When C32H22Br2O2 in P-1 (at 2 GPa) is calculated with HISS, the theoretical energy band gap is 3.99 eV.